CaSnSe2 (space group P4/mmm, No. 123)
functional: HSE06
theoretical band gap: 0.00 eV

Cr2TiO5 (space group C2/c, No. 15)
functional: HSE06
theoretical band gap: 3.18 eV